Simulation summary

amorphous gallium zinc oxide with an atomic Ga:Zn ratio of 1:5, Zn atom (with a share of the trapped electrons; neighbours O at 1.89, 1.97 and 2.18 Å; nearest metal Zn at 2.40 Å; 2.2 Å from the defect) at an O vacancy holding one H (charge -1; as H on metal; the missing O was bonded to 1 Ga and 3 Zn; nearest metals Zn at 1.6 Å, Zn at 2.2 Å, Zn at 2.2 Å, Ga at 2.3 Å and Zn at 3.3 Å) by LAK ΔSCF on r2SCAN geometries (remark: not checked against measurements; a learned potential made the glass; it may ionize in a larger cell; metals trap two of the electrons, and in HSE06 such forms are almost never as stable as charge +1; without the cell's charged background, about 0.2 eV higher per unit of positive charge) => Zn 2p XPS binding energy shift vs. the mean over Zn atoms in the defect-free film -0.33 eV